Crystal	Symmetry	Functional	Result
Rb2AcYSe4	#10	PBEsol	calculated band gap 2.01 eV
FeIn	#221	PBEsol+DMFT	long-time d-shell moment in the paramagnet (maximum over sites) 1.775 μB; instantaneous d-shell moment (maximum over sites) 2.289 μB; mass enhancement m*/m 3.650